DFT results

When a C atom (in a molecule with no bond to the surface; bonded to 3 H and Si; one of 6 alike) of intact adsorbed SiMe3(NHSiMe3) on InGaZnO4 (amorphous, 6.9 surface OH per nm²) (adsorbed at an areal density of 0.86/nm²) is calculated with r2SCAN ΔSCF on r2SCAN+rVV10 geometries (remark: not checked against measurements; one small patch, and a learned potential made the glass; the surface is metastable, as it has a lower form), the core-level C 1s binding-energy shift (relative to C bonded to 3 H and Si in gaseous SiMe3(NHSiMe3)) is -0.34 eV, the initial-state part of the C 1s shift (relative to C bonded to 3 H and Si in gaseous SiMe3(NHSiMe3)) is 0.44 eV and the final-state (screening) part of the C 1s shift (relative to C bonded to 3 H and Si in gaseous SiMe3(NHSiMe3)) is -0.78 eV.
When a Zn atom (neighbours O at 1.99, 2.05, 2.05 and 2.14 Å; H at 1.82 Å; nearest metal In at 2.74 Å; 1.82 Å from the defect) at interstitial H (charge -1; as H on metal; nearest metals Zn at 1.8 Å, In at 1.9 Å, In at 2.8 Å, Zn at 3.1 Å and Ga at 3.3 Å) in a-In–Ga–Zn–O with cation ratio In:Ga:Zn = 3:1:2 is calculated with HSE06 on r2SCAN geometries (remark: such values missed their lab check; a learned potential made the glass; usually not the lowest form at this charge), the ⁶⁷Zn C_Q is -10.6 MHz and the ηQ is 0.84.
When the gas-phase reaction Si(NCO)4 + H2O → Si(NCO)3(OH) + HNCO is calculated with transition-state theory on PBE0-D3(BJ) (remark: not checked against measurements; the barrier from the reactants' complex may be much higher), the log10 of the pseudo-first-order rate constant in s⁻¹ at 100 Pa of co-reactant and 200 °C is -9.1, the log10 of the pseudo-first-order rate constant in s⁻¹ at 100 Pa of co-reactant and 300 °C is -7.1 and the log10 of the pseudo-first-order rate constant in s⁻¹ at 100 Pa of co-reactant and 400 °C is -5.7.
When a Ga dangling bond (backed by three N) with Si in place of the Ga near the interface of SiO2 on the polar faces of Al0.25Ga0.75N (within Al0.25Ga0.75N at 0.6 Å from interface 1, formed by SiO2 and the metal-polar (0001) surface of Al0.25Ga0.75N) is calculated with r2SCAN (remark: one site in one model; its depth differs with its charge; not checked against measurements), the passivation reaction energy (negative if exothermic) exchanging atoms with Si and α-Ga (Fermi level at mid-gap of Al0.25Ga0.75N) is -0.18 eV.
We ran HSE06 on As on the Si site paired with P on the Si site (AsSi–PSi) in quartz (SiO2) [P3_221] (charge +1, spin 1/2, about C1 symmetry, nucleus: O with 1 P at 1.53 Å and 1 Si at 1.66 Å, 4.32 Å from the atom with the most spin) (remark: this charge is never the stable one) and found that its oxygen-17 hyperfine interaction tensor eigenvalue closest to zero is -5.07 MHz, its intermediate-magnitude principal value of the ¹⁷O hyperfine tensor is -5.25 MHz, its ¹⁷O principal hyperfine coupling constant (largest in magnitude) is -15.3 MHz and its core-polarisation term of the isotropic ¹⁷O HFCC is 2.52 MHz.
When wurtzite AlN with 16.7% Lu on the cation sublattice ((0001) thin film, 0% epitaxial strain, one Al40Lu8N48 SQS supercell, lowest unconstrained path found for ferroelectric switching of 48 f.u.) is calculated with HSE06 on r2SCAN+rVV10 geometries, the calculated band gap (at the transition state) is 4.32 eV.
We ran PBEsol on rescaled r2SCAN geometries on a freestanding NW (wire axis ∥ [110], D = 1.24 nm) of tetragonal TaP [I4_1md] (36 atoms/cell, cell formula Ta18P18, 300 K, I ∥ wire axis) (remark: not checked against measurements; partly reconstructed from the ideal cut; the k-mesh may miscount a channel) and found that its ballistic conductance at E − EF = -0.2 eV is 4.65 G₀, its ballistic conductance at E − EF = -0.1 eV is 4.54 G₀, its ballistic conductance at E − EF = +0.1 eV is 3.63 G₀ and its ballistic conductance at E − EF = +0.2 eV is 3.80 G₀.
We ran r2SCAN ΔSCF on r2SCAN+rVV10 geometries on a Mo atom (in ClMoO2; bonded to 2 O and Cl, and to 3 O of the surface) of the adsorbed product of the step O-H* + MoO2Cl2 → O-MoO2Cl* + HCl on OH/H2O-terminated GaN(0001) (3:1, one adsorbate on each top Ga atom) (adsorbed at an areal density of 0.95/nm²) (remark: its lab check passed, but had no case like this; the slab has an unscreened polarization field; the surface is metastable, as it has a lower form; the slab's own field lowers the top's lines by roughly 0.2 eV against the substrate's; its calibration, in a metal, may not carry over; the product may have lower forms; less sure, as electrons probably drifted into a level that the hole pulls down; functionals disagree widely; less sure for a transition metal in a compound) and found that its Mo 3d5/2 core-level binding energy (CLBE, from the surface's pre-adsorption vacuum level, aligned to one measured peak) is 236.81 eV.
We ran DD-r2SCAN on interstitial H (H(i)) in α-Al2O3 [R-3c] (most stable configuration of each charge state) (remark: not checked against measurements) and found that its charge-state transition level (+/-) referenced to the VBM is 6.64 eV, its pressure derivative of the (+1/-1) level position above the valence-band maximum is 7 meV/GPa and its pressure coefficient of the (+1/-1) transition level relative to the conduction band, as depth below the CBM is 44 meV/GPa.
We ran HSE06 on interstitial Se inside the layer in free-standing monolayer 2H-MoSe2 (remark: the same atoms are lower as another defect; such values missed their lab check) and found that its charge-state transition level (2+/+) referenced to the VBM is -0.09 eV, its charge-state transition level (2+/+) under the CBM is 2.06 eV, its (+2/+1) charge transition level relative to the vacuum level is -5.81 eV, its charge-state transition level (+/0) referenced to the VBM is 0.62 eV, its charge-state transition level (+/0) under the CBM is 1.35 eV and its (+1/0) charge transition level relative to the vacuum level is -5.10 eV.
When monolayer H-MoTe2 on a polar monolayer of CuInP2S6 (√3×√3 on 1×1 cells, rotated by 30°, the polar layer strained to fit, the polar layer's dipole away from H-MoTe2, which lies on its side without the Cu) is calculated with rev-vdW-DF2 with spin-orbit coupling (remark: not checked against measurements), the valence band maximum relative to the vacuum above (at Γ in the supercell's folded zone) is -4.973 eV, the fraction of the VBM probability density in layer 1 from the bottom is 2 %, the fraction of the VBM probability density in layer 2 from the bottom is 98 %, the energy of the conduction band bottom at the supercell zone center relative to the top-side vacuum is -4.674 eV, the layer-projected weight of the conduction band minimum (CBM) on layer 1 from the bottom is 88 % and the layer-projected weight of the conduction band minimum (CBM) on layer 2 from the bottom is 12 %.
We ran PBEsol on wurtzite GaN with Y on 8.33% of the cation sites ((0001) film at -3% biaxial strain, one quasi-random Ga44Y4N48 cell) (remark: not checked against measurements) and found that its ε11^S (static, ⊥ c) is 10.09 and its static dielectric constant parallel to c at constant strain, ε∥^S is 11.56.
When an isolated neutral P–Ba atom pair (lowest-lying state found, central collision (b = 0), energy in the centre-of-mass frame) is calculated with scalar-relativistic MP2 (remark: not checked against measurements; less sure, as one determinant describes the pair poorly), the minimum approach distance at an energy of 10 eV is 1.692 Å.
When lead-doped ZrO2, monoclinic P21/c polymorph, 3.12% cation-site substitution, 1.56% of O sites vacant as compensation (fully relaxed, single Zr31PbO63 SQS) is calculated with HSE06, the εr^S (static, mean) is 19.9, the minimum principal value of the static relative permittivity tensor at fixed strain is 16.9, the intermediate principal low-frequency dielectric constant at constant strain, ionic plus electronic is 20.9 and the maximum principal value of the clamped static dielectric tensor (constant strain) is 21.9.
When gaseous AuCl(PMe3) (name: chloro(trimethylphosphine)gold) is calculated with ωB97M-V//ωB97X-D3(BJ) (remark: not checked against measurements), the vertical ionization energy is 9.05 eV and the IE_ad is 8.89 eV.
We ran transition-state theory on r2SCAN+rVV10 on the reaction C5H13O2Si* + H2 → C5H14O2Si + H* at a full inhibitor layer of trimethoxy(propyl)silane (bound by Si(nPr)(OMe)3 + H* → SiC5H13O2* + CH4O; 1.6 per nm²) on a-Ta2O5 with an OH site density of 4.7 sites/nm² (1.27 nm² supercell, gas pressure 10 Pa) (remark: this method missed its lab check on layers' densities and losses; one patch of a glass that a learned potential made; the slab has a lower form) and found that its log10 of the desorption rate constant of the gaseous product in s⁻¹ at 250 °C is 8.9 and its log10 of the reaction probability per surface collision at 250 °C is -24.9.
We ran HSE06 + transition-state theory with a kT/h prefactor on a regular Si-N bond near the interface of nitrided SiO2 on Si(001) (1.5 Å into the amorphous SiO2 from interface 1, total charge 0, reaction: Si-N + H2 → Si-H + H-N) (remark: one path at one site in one model; may include a change elsewhere in the stack; not checked against measurements) and found that its log10 of the reverse-reaction rate per second with zero-point vibrational energy correction, 125 °C is -9.2 and its log10 of the reverse-reaction rate per second with zero-point vibrational energy correction, 400 °C is 0.0.
We ran rev-vdW-DF2 on the band of the antisymmetric Si-H stretch of SiH2 bonded to Ge and Si (mixed with the Si-H stretch of SiH2 bonded to Si; one mode per cell) at the reacting site after the step Si2H6(g) → Si2H5* + H* (at the two atoms of one dimer (bare Si and bare Ge)) on clean Si(001)-(2×1) surface (cell covering 2.4 square nanometres) (remark: not checked against measurements; the product may have lower forms) and found that its IR intensity per cell from the dynamic dipole normal to the surface is 2.0 km/mol.
When the reaction [Ge(H3SiO4)(OH)4]⁻(aq) ⇌ [Ge(H2SiO4)(OH)4]²⁻(aq) + H⁺(aq) (ligand, in any protonation state: silicate) is calculated with r2SCAN-D4/SMD//B3LYP-D4 with 12 explicit outer waters (remark: the same calculation in ωB97M-V/SMD missed its lab check; the method's mean absolute error on like measurements is 2.6 log units), the pK_a at 25 °C is 8.1.
When C2H4 surface species on an MoSi2(112) slab (tetragonal, Si-terminated) is calculated with detailed balance with unit sticking on RPBE//rev-vdW-DF2 (remark: the same calculation in rev-vdW-DF2 missed its lab check on binding energies), the log10 of the rate constant for desorption in s⁻¹ at 200 °C is 10.2, the log10 of the rate constant for desorption in s⁻¹ at 300 °C is 11.4 and the log10 of the rate constant for desorption in s⁻¹ at 400 °C is 12.2.
We ran scalar-relativistic r2SCAN on an isolated pair of neutral Si and Zn atoms (lowest electronic state found, positive if the Zn end is positive) and found that its dipole moment at R = 1.1 Å is 0.03 D, its dipole moment at R = 1.2 Å is 0.30 D, its dipole moment at R = 1.3 Å is 0.58 D, its dipole moment at R = 1.4 Å is 0.85 D, its dipole moment at R = 1.5 Å is 1.11 D and its dipole moment at R = 1.6 Å is 1.34 D.
When an O atom (bonded to 1 In, 1 Ga and 1 Zn; 3.13 Å from the defect) at an O vacancy holding one H (charge +1; as H on metal; the missing O was bonded to 2 In and 1 Zn; nearest metals In at 1.9 Å, Zn at 2.3 Å, In at 2.6 Å, Ga at 2.9 Å and Ga at 3.3 Å) in a-In–Ga–Zn–O with cation ratio In:Ga:Zn = 3:2:1 is calculated with HSE06 on r2SCAN geometries (remark: such values missed their lab check; a learned potential made the glass; includes a lasting rearrangement of the glass), the ¹⁷O QCC (C_Q) is -5.82 MHz.
We ran PBEsol on r2SCAN+rVV10 geometries on a free-standing (001) slab of polar orthorhombic (Pca21) ZrO2 with 6 cation layers (polar axis: c, substitution: O → 2 F, substitutions per face per cell: 1, cell area: 27 Å², face labels: by as-cut polarization) (remark: not checked against measurements; the film left that phase as it relaxed, and what it became depends on the search) and found that its surface excess energy per unit area, averaged over the top and bottom surfaces and referenced to the crystal and free HF and H2O at 0 K is -0.191 J m⁻², its formation energy relative to bulk monoclinic P21/c and gas-phase HF and H2O at 0 K is -0.7 meV per cation and its difference in vacuum energy level, positively poled face minus negatively poled face is 0.00 eV.
When the reaction CH3N(CH2)CH2C(CH2)O* → CH2N(CH2)CH2C(CH2)O* + H* on Cu(111) is calculated with rev-vdW-DF2 (remark: not checked against measurements), the ΔEr (each adsorbed species calculated separately) is 0.67 eV.
We ran PBEsol (partly with r2SCAN force constants) + T-matrix and Boltzmann transport on Zn on the Si site (ZnSi) in 4H-SiC (4H polytype, Si(h) site, q = -2, no phonon-carrier scattering, defect concentration 1×10²⁰ cm⁻³) (remark: the same calculation in r2SCAN missed its lab check on dopants that give free carriers; the defect's scattering is probably a little low; from a small supercell, whose images affect the defect strongly) and found that its average phonon-defect scattering rate at 2 THz due to force-constant changes only is 0.045 ns⁻¹, its average phonon-defect scattering rate at 3 THz due to force-constant changes only is 0.24 ns⁻¹, its average phonon-defect scattering rate at 4 THz due to force-constant changes only is 0.89 ns⁻¹, its average phonon-defect scattering rate at 6 THz due to force-constant changes only is 14 ns⁻¹, its average phonon-defect scattering rate at 8 THz due to force-constant changes only is 100 ns⁻¹ and its average phonon-defect scattering rate at 12 THz due to force-constant changes only is 73 ns⁻¹.
We ran r2SCAN-D4/SMD//B3LYP-D4 on aqueous In–O bond breaking by the OH⁻ ion in a silicate of indium modeled as the cluster [In(OH)3-OSi(OH)3]⁻ (extra explicit H2O: 3, etchant: 1 mol/L, reaction type: hydrolysis) (remark: this method missed its lab check; the change with temperature is unreliable; continuum solvation is poor at so high a charge; the metal has fewer neighbors than in many solids, so may react far more easily than its film; the metal may hold too few waters; ωB97M-V's barriers on metals are below measured ones; forms with a further bridge, which can be much lower, were left out) and found that its log10 of the per-bond transition state theory rate in s⁻¹ at 80 °C in 1 M etchant is 7.2.
When gaseous PF5 (name: phosphorus pentafluoride) is calculated with CCSD(T)//ωB97X-D3(BJ), the vertical ionization energy is 15.70 eV.
When the fourth transition state in the aqueous cleavage of the Si-O bond of Si(OH)F2-OSiH3 (a cluster model of SiO2) by HF2⁻ (6 further explicit waters, etchant at 1 mol/L, associative path; at this point: Si-O breaks) is calculated with B3LYP-D4/C-PCM, the distance between the central Si and the leaving O is 2.535 Å and the magnitude of the unstable-mode frequency is 63 1/cm.
When Si,C-codoped wurtzite Al0.67Sc0.33N with 8.33% of the cation sites occupied by Si and 8.33% of the anion sites by C (fully relaxed, single Al28Sc16Si4C4N44 SQS) is calculated with HSE06 (remark: this method missed its lab check), the calculated band gap (counting any defect levels) is 3.10 eV.
When the reaction Y-O + H2O → Y-OH + H-O of one molecule with one Y-O bond in a-Y2Si2O7 (at one 2.26 Å bond picked for a low product, with the attacked Y bonded to 8 O, and the leaving O to 1 Si and 2 Y at angles of 98° and 141° to the bond) is calculated with rev-vdW-DF2 on r2SCAN+rVV10 geometries (remark: the same calculation in r2SCAN+rVV10 missed its lab check on reaction energies; a learned potential made the glass; other bonds change too; the search is unsure in glasses with a metal; the attacked bond doesn't fully break), the reaction energy ΔE referenced to the isolated molecule and the bare glass, negative if favorable is -1.46 eV.
We ran RPBE//rev-vdW-DF2 on the reaction Mo(N(CH3)2)4* → Mo(N(CH3)2)3* + N(CH3)2* on Mo(110) precovered with 11.4 H per nm² (1.75 nm² cell) and found that its ETS − E(gas-phase reactant) is 0.87 eV and its transition-state energy relative to that on the clean surface, both referenced to the gas phase is 1.39 eV.
We ran ωB97M-V//ωB97X-D3(BJ) on the gas-phase dissociative electron attachment e⁻ + CoCl2(NHMe2) → CoCl2⁻ + HNMe2 (remark: not checked against measurements) and found that its thermochemical reaction threshold ΔE(0 K) is -1.24 eV.